## antipolar o-Hf<sub>0.5</sub>Zr<sub>0.5</sub>O<sub>2</sub> (Pbca) doped with 3.12 cat.% Y and with H on 1.56% of the anion sites, zero pressure, one Zr<sub>16</sub>Hf<sub>15</sub>YO<sub>63</sub>H SQS
DFT-LDA results
remark: not checked against measurements
theoretical band gap (counting any defect levels): 3.9 eV

## Si-doped m-Hf<sub>0.75</sub>Zr<sub>0.25</sub>O<sub>2</sub> (P21/c), 3.12 cat% Si, zero pressure, one Hf<sub>23</sub>Zr<sub>8</sub>SiO<sub>64</sub> SQS
DFT (PBEsol) results
remark: not checked against measurements
theoretical band gap (counting any defect levels): 3.8 eV

## La-doped, O-deficient tetragonal Hf<sub>0.25</sub>Zr<sub>0.75</sub>O<sub>2</sub> (P42/nmc) with La on 6.25% of cation sites and compensating vacancies on 1.56% of O sites, zero pressure, one Zr<sub>23</sub>Hf<sub>7</sub>La<sub>2</sub>O<sub>63</sub> SQS
HSE06 on r²SCAN+rVV10 geometries results
remark: not checked against measurements
theoretical band gap (counting any defect levels): 5.6 eV

## antipolar orthorhombic (Pbca) Hf0.5Zr0.5O2 with La on 6.25% of the cation sites, compensating vacancies on 1.56% of the O sites and uncompensated vacancies on 3.12% of the O sites, stress-free, one quasi-random Hf15Zr15La2O61 cell
r²SCAN+rVV10 results
remark: not checked against measurements
theoretical band gap (counting any defect levels): 0.7 eV

## Hf<sub>0.5</sub>Zr<sub>0.5</sub>O<sub>2</sub>, tetragonal, S.G. P42/nmc, N on 3.12% of anion sites, compensating O vacancies on 1.56% of O sites, Hf<sub>16</sub>Zr<sub>16</sub>O<sub>61</sub>N<sub>2</sub> SQS supercell, one configuration, matched to the polar phase's (001) plane at -2% biaxial strain, own lowest-energy orientation
r²SCAN+rVV10 results
remark: not checked against measurements
theoretical band gap (counting any defect levels): 4.1 eV

## wurtzite GaN with 8.33% Zn and 8.33% Hf on the cation sublattice, (0001) thin film, in-plane biaxial strain +2%, one Ga<sub>40</sub>Zn<sub>4</sub>Hf<sub>4</sub>N<sub>48</sub> quasirandom supercell, homogeneous ferroelectric switching along the path through the planar h-BN-like configuration
HSE06 on r²SCAN+rVV10 geometries results
theoretical band gap (at the transition state): 2.6 eV

## tetragonal Hf<sub>0.5</sub>Zr<sub>0.5</sub>O<sub>2</sub>:La,P (P42/nmc, 3.12% La and 3.12% P relative to all cations), zero pressure, one Hf<sub>15</sub>Zr<sub>15</sub>LaPO<sub>64</sub> SQS
DFT (PBEsol) results
remark: not checked against measurements
theoretical band gap (counting any defect levels): 4.2 eV

## wurtzite AlN with 8.33% Mg and 4.17% V on the cation sublattice, zero pressure, one Al<sub>42</sub>Mg<sub>4</sub>V<sub>2</sub>N<sub>48</sub> SQS
HSE06 on r²SCAN+rVV10 geometries results
remark: this method missed its lab check
theoretical band gap (counting any defect levels): 2.9 eV